Computed values

formula, symmetry, case, method, lowest zone-center optical phonon frequency (negative if imaginary) [cm⁻¹]
lanthanum scandate, P3m1, -, PBEsol, 133.3
TiCoPtAl, Pmmm, -, revPBE, 97.32
sphalerite-type cadmium telluride, -, "+3% biaxial strain parallel to (111), zero out-of-plane strain", r2SCAN, 120.8
platinum(IV) sulfide, P-3m1, -, LDA, 299.4